Computed values

Q: What does r2SCAN on HSE06 geometries give for S on Si's site next to Sb on Si's site in diamond cubic Si (space group Fd-3m) (charge 0, spin 1/2, about C3v symmetry, nucleus: S with 3 Si at 2.31 Å, part of the defect, 2.31 Å from the atom with the most spin) (remark: the cell is far too small for this state)?
A: The quadrupole coupling eQVzz/h of ³³S is 27.2 MHz and the net spin on the atom (in its Voronoi cell) is 0.028 electrons.